First-principles data

Compound, Case, Method, Remark, Initial-state Bader charge of Mo (no core hole) [e], "net Bader charge of the core-ionized molybdenum atom, core-hole charge included [e]", Initial-state Mo 3d5/2 CLS range over like atoms (max − min) [eV]
bare Mo(110), "surface Mo atom (bonded to 10 Mo, and to Cl and Al of the adsorbate; 0.1 Å above the adsorbate-free surface's top heavy atom; one of 2 alike) beside reacted AlCl3 (split into AlCl (on Mo) and 2 × Cl (on Mo)), coverage 0.89 per nm²", r²SCAN on r²SCAN+rVV10 geometries, other products may be lower, -0.09, -0.53, 0.14